Computed values

r2SCAN meta-GGA run on monoclinic TiV3C2As2 [Cm] (remark: doubtful: the average over energy may be far from the value at the Fermi level itself, and can even change the other way) finished: density of states within about 0.4 eV of the Fermi level = 0.417 states/eV per atom